## Cu₂HgBr₃I in P1, Cl replacing I (Cl_I), 1/5 substitution
SG4 results
calculated widest gap near the Fermi level: 0.345 eV
calculated gap between filled and empty levels: 0.345 eV

## Ni₅O₈ in C2/m, neutral Ni vacancy (V_Ni) (site 1 of 3), 26-atom simulation cell
PBE0 results
remark: not the ground state
calculated widest gap near the Fermi level: 1.685 eV
calculated gap between filled and empty levels: 1.685 eV
net spin moment of the cell: 8 μB
largest spin moment on one atom: 1.593 μB